{"compound": "C17H10F4N2", "space_group": "P-1", "method": "r2SCAN+rVV10", "effective mass of holes at an angle of 9° to [110] [m_e]": 7.5, "hole eff. mass (9° from ab-plane normal) [m_e]": 28}
{"compound": "KPd2P2", "space_group": "C2/m", "method": "DFT-r2SCAN", "CIELAB lightness L*": 70, "CIELAB a*": -3, "b* coordinate in CIELAB colour space": -1, "chroma (C*_ab)": 3}